First-principles data

Within r²SCAN, nitrogen substituting for oxygen in amorphous indium gallium zinc oxide (In:Ga:Zn = 4:2:3) (charge -1, as a nitride ion, with N bonded to Ga at 1.88 Å, Zn at 2.02 Å, Zn at 2.09 Å, In at 2.22 Å) (remark: a learned potential made the glass) is found to have a highest harmonic wavenumber of the defect's atoms, with the host held of 614 cm-1 and a Bader charge of that N of -1.55 e. Within r2SCAN+rVV10, antipolar Pbca-ZrO<sub>2</sub> with 6.25% of the host cations replaced by cerium (0% biaxial strain relative to the polar phase's (111) plane, lowest-energy orientation for this phase, one Zr<sub>30</sub>Ce<sub>2</sub>O<sub>64</sub> SQS cell) is found to have an effective coordination number of Ce of 6.8, a mean bond length of Ce of 2.267 Å, an effective coordination number of Zr of 6.8, a mean bond length of Zr of 2.154 Å, an effective coordination number of O of 3.4 and a mean bond length of O of 2.157 Å. Butanethiol adsorbed on wurtzite-phase ZnO(0001) hydroxylated to a coverage of 5.6 bridge-bonded OH per nm² (lateral cell area 1.08 nm², under 10 Pa of gas) was studied in transition-state theory on HSE06-D3(BJ)//r2SCAN+rVV10 (remark: not checked against measurements; includes a rearrangement of the surface; the polar slab has an unscreened field), where its log10 of the equilibrium fractional coverage by the intact molecule, ignoring reactions (250 °C) equals -5.2. Within binary-encounter-Bethe (BEB) theory on Hartree-Fock orbitals with an ωB97M-V threshold, gaseous VOBr2 (name: dibromooxovanadium) (remark: not checked against measurements; its ionization threshold is unsure; Hartree-Fock's electronic state may differ from DFT's) is found to have an electron-impact ionization rate coefficient (Maxwellian electrons, kT = 2 eV) of 2.6e-16 m³/s, an electron-impact ionization rate coefficient (Maxwellian electrons, kT = 3 eV) of 2.4e-15 m³/s, an electron-impact ionization rate coefficient (Maxwellian electrons, kT = 5 eV) of 1.7e-14 m³/s and an electron-impact ionization rate coefficient (Maxwellian electrons, kT = 10 eV) of 8.5e-14 m³/s.